Simulation summary

B diffusion toward the bulk at the (111) face of Ni in its ferromagnetic state, 2.1 B nm⁻², initial state: lowest-energy site ≤ 2.15 Å deep, final state: lowest-energy site 2.15–4.3 Å deep by r2SCAN+rVV10 on rescaled rev-vdW-DF2 geometries (remark: not checked against measurements) => overall activation energy (no ZPE) 1.83 eV